First-principles data

PBEsol gives MnIr2 (Cmmm) (+2.4% uniaxial strain along [010]) (remark: doubtful: two programs disagree under PBEsol) a longitudinal stress in uniaxial tension (+) or compression (−) of 6.545 GPa.

r2SCAN predicts that Ba2LaTaO6 (R-3, rhombohedral) (+1.6% axial strain in the [1-100] direction) (remark: doubtful: the cells may differ in a second way, such as a distortion that only some of them made, so their differences needn't come from the stated change) has a longitudinal stress in uniaxial tension (+) or compression (−) of 1.797 GPa.